Pd₂Cu₂Ag₇ [C2/m]
functional: r2SCAN meta-GGA
magnitude of the Cu quadrupole coupling constant: 10.2 MHz
Cu NQR frequency ν_NQR (highest line): 5.35 MHz

CaMgPd [Pnma]
functional: r2SCAN meta-GGA
magnitude of the Mg quadrupole coupling constant: 1.55 MHz
Mg NQR frequency ν_NQR (highest line): 0.466 MHz
principal component of the electric field gradient at the palladium site: -3.95 ×10²¹ V/m²
Pd-site field-gradient asymmetry parameter: 0.59
magnitude of the Pd quadrupole coupling constant: 63.0 MHz
Pd NQR frequency ν_NQR (highest line): 17.8 MHz

KSb₄F₁₃ [I4/m]
functional: r2SCAN+rVV10
magnitude of the Sb quadrupole coupling constant: 488 MHz
Sb NQR frequency ν_NQR (highest line): 146 MHz

CoCrO₃ [R3̄]
functional: r2SCAN+U
magnitude of the Cr quadrupole coupling constant: 1.84 MHz
Cr NQR frequency ν_NQR (highest line): 0.921 MHz
principal component of the electric field gradient at the oxygen site: -5.91 ×10²¹ V/m²
O-site field-gradient asymmetry parameter: 0.14
magnitude of the O quadrupole coupling constant: 3.66 MHz
O NQR frequency ν_NQR (highest line): 1.09 MHz

CuMg(SeO₃)₂ [C2/m]
functional: r2SCAN+U
magnitude of the Mg quadrupole coupling constant: 7.13 MHz
Mg NQR frequency ν_NQR (highest line): 1.99 MHz
principal component of the electric field gradient at the selenium site: -34.5 ×10²¹ V/m²
Se-site field-gradient asymmetry parameter: 0.19

elpasolite Cs₂KYbF₆
functional: r2SCAN meta-GGA
magnitude of the K quadrupole coupling constant: 0.181 MHz
K NQR frequency ν_NQR (highest line): 0.091 MHz
principal component of the electric field gradient at the fluorine site: 0.75 ×10²¹ V/m²
F-site field-gradient asymmetry parameter: 0.24

HfZrTiZn [P4mm]
functional: r2SCAN meta-GGA
magnitude of the Zr quadrupole coupling constant: 7.22 MHz
Zr NQR frequency ν_NQR (highest line): 2.17 MHz
principal component of the electric field gradient at the titanium site: 0.98 ×10²¹ V/m²
Ti-site field-gradient asymmetry parameter: 0.00
magnitude of the Ti quadrupole coupling constant: 5.88 MHz
Ti NQR frequency ν_NQR (highest line): 1.26 MHz

SrMgV(PO₄)₂ [P1̄]
functional: r2SCAN+U
magnitude of the Mg quadrupole coupling constant: 9.79 MHz
Mg NQR frequency ν_NQR (highest line): 2.86 MHz
principal component of the electric field gradient at the vanadium site: 2.76 ×10²¹ V/m²
V-site field-gradient asymmetry parameter: 0.52
magnitude of the V quadrupole coupling constant: 3.48 MHz
V NQR frequency ν_NQR (highest line): 0.723 MHz